DFT results

At the PBEsol ΔSCF on HSE06 geometries level, an Al atom (bonded to 3 N at 1.87 to 1.91 Å; 1.9 Å from the defect's centre; 1.0 Å into the Al0.25Ga0.75N from the interface at the N face (000-1) of GaN) at an N vacancy (charge 0; spin moment 1 μB; 1.6 Å into the Al0.25Ga0.75N from the interface at the N face (000-1) of GaN) in a stack of Al0.25Ga0.75N grown pseudomorphically on GaN(0001) (remark: atoms' shifts narrowly missed their lab check; one small model of the interface; the alloy is an ordered stand-in; includes a move of the unpaired electrons, which photoemission may not show; the frozen core made Al's shifts 12% off in test molecules) shows a final-state (screening) contribution to the Al 2p binding energy shift relative to the same atom in the defect-free structure of -0.62 eV.